DFT results

optB88-vdW//rev-vdW-DF2 gives adsorbed Si3H8 on NiSi(111) (mixed Ni/Si termination, CO precoverage 8.6 nm⁻²) (1.16 nm² cell) (remark: the same calculation in rev-vdW-DF2 missed its lab check on clean surfaces; the surface itself rearranges) an adsorption energy ΔE_ads (exothermic negative) of -0.62 eV.